{"compound": "strontium hafnium zirconium fluoride Sr2HfZrF12", "space_group": "C222, no. 21", "method": "HSE06", "crystallographic density Dx [g cm⁻³]": 5.061, "average nearest-neighbor distance [Å]": 2.122, "lattice parameter along the a axis [Å]": 7.544, "b-axis lattice constant [Å]": 10.91, "c-axis length [Å]": 5.363, "average distance from the Sr site to its 10 nearest neighbors [Å]": 2.653}